formula & system & theory & remark & ¹⁷O QCC (C_Q) [MHz] & asymmetry parameter of the nuclear quadrupole interaction \\
\hline
amorphous form of InGaZnO$_{4}$ & O atom (bonded to 1 In, 1 Ga and 1 Zn; 2.74 Å from the defect) at an O vacancy holding one H (charge -1; as H on metal; the missing O was bonded to 1 In, 1 Ga and 1 Zn; nearest metals In at 1.9 Å, Ga at 2.1 Å, Zn at 2.1 Å, Ga at 2.8 Å and Ga at 3.2 Å) & r²SCAN & such values missed their lab check; a learned potential made the glass; it may ionize in a larger cell; metals trap two of the electrons, and in HSE06 such forms are almost never as stable as charge +1 & 4.43 & 0.71 \\